First-principles data

Within SCAN+rVV10, neutral interstitial H in Mg15Sc (P-6m2) (48-atom cell, Sc-rich) (remark: doubtful: it includes the strain energy of another functional's geometry) is found to have a defect formation energy of -0.3 eV.
a BaRhTeO6(11-20) slab (P312) (5.2 Å film) was studied in DFT (r2SCAN), where its surface energy equals 1.0 J/m2.
Br substituting for I (3-fold site) in Zr6CI12 (R-3) (1 in 24) was studied in DFT (r2SCAN), where its lattice constant a equals 14.79 Å, its lattice constant c equals 10.30 Å, its mean distance from the doped site to its 2 nearest neighbours equals 2.733 Å and its change in volume per atom equals -0.596 %.
The neutral W self-interstitial in W4C3 (R-3m) (28-atom cell) was studied in DFT-PBEsol, where its density of states within about 0.4 eV of the Fermi level equals 0.442 states/eV per atom.